{"formula": "Pd8FeMn2", "sg": "C2/m", "xc": "r²SCAN", "largest on-site spin moment (sphere-integrated) [μB]": 4.13}
{"formula": "CsSbSe2", "sg": "P21/c", "xc": "r2SCAN with spin–orbit coupling", "energy separation of the spin-split valence bands [meV]": 0.00, "linear spin-splitting coefficient for holes [eV Å]": 0.00, "magnitude of the conduction-band spin splitting [meV]": 0.00, "conduction-band spin-splitting coefficient α [eV Å]": 0.00}
{"formula": "AlMg2La8", "sg": "C2/m", "xc": "r²SCAN", "distance between the nearest lanthanum and aluminum atoms [Å]": 3.33, "distance between the nearest lanthanum and magnesium atoms [Å]": 3.34}
{"formula": "CuZr", "sg": "Pnma", "xc": "r²SCAN", "400–700 nm absorption cross section per volume of a sphere in water in the small-particle limit [μm²/μm³]": 17, "700–1350 nm absorption cross section per volume of a sphere in water in the small-particle limit [μm²/μm³]": 5.2}
{"formula": "LiBaGdS3", "sg": "Cmcm", "xc": "r²SCAN", "band center ε_3p − E_VBM of occupied S states [eV]": -1.43}
{"formula": "Tl2Pd3Se2", "sg": "R-3m", "xc": "r²SCAN", "N_4d(EF) of Pd in states/(eV·Pd atom)": 0.48, "N_6s(EF) of Tl in states/(eV·Tl atom)": 0.25, "N_6p(EF) of Tl in states/(eV·Tl atom)": 0.16, "N_4p(EF) of Se in states/(eV·Se atom)": 0.55}
{"formula": "CoNa6F8", "sg": "Fm-3m", "xc": "r2SCAN+U", "formation energy [eV/atom]": -2.8}
{"formula": "Ge3TeSe2", "sg": "P3m1", "xc": "r2SCAN+rVV10", "pressure coefficient of the band gap dE_g/dP [meV/GPa]": -3.5, "theoretical derivative of the band gap with respect to ln V [eV]": 0.12, "theoretical hydrostatic deformation potential of the lowest direct gap (dE/d ln V) [eV]": 3.27, "bulk modulus [GPa]": 34.3}
{"formula": "C26H30N2NiO4P2S4", "sg": "P-1", "xc": "r2SCAN+rVV10", "zz component of the N electric-field-gradient tensor in its principal axis system [×10²¹ V/m²]": -6.53, "(Vxx − Vyy)/Vzz at the N site": 0.23, "magnitude of the N quadrupole coupling constant [MHz]": 3.23, "highest NQR transition frequency for N [MHz]": 2.61, "zz component of the Ni electric-field-gradient tensor in its principal axis system [×10²¹ V/m²]": -3.40, "(Vxx − Vyy)/Vzz at the Ni site": 0.47}
{"formula": "IrHfSi", "sg": "Pnma", "xc": "r²SCAN", "shear modulus [GPa]": 124, "elastic modulus (E) [GPa]": 314, "Poisson's ratio (μ)": 0.27, "ρ_calc [g/cm^3]": 14.1, "bulk modulus [GPa]": 227, "universal anisotropic index": 0.09}
{"formula": "SnInBr2Cl", "sg": "Imm2", "xc": "r2SCAN+rVV10", "zz component of the Br electric-field-gradient tensor in its principal axis system [×10²¹ V/m²]": -13.8, "(Vxx − Vyy)/Vzz at the Br site": 0.55, "magnitude of the Br quadrupole coupling constant [MHz]": 103, "highest NQR transition frequency for Br [MHz]": 54.0, "zz component of the Cl electric-field-gradient tensor in its principal axis system [×10²¹ V/m²]": -12.1, "(Vxx − Vyy)/Vzz at the Cl site": 0.74}
{"formula": "AgNaK2Se2", "sg": "Ibam", "xc": "r2SCAN+rVV10", "distance between the nearest silver and selenium atoms [Å]": 2.81, "distance between the nearest sodium and selenium atoms [Å]": 2.86, "distance between the nearest potassium and selenium atoms [Å]": 3.29}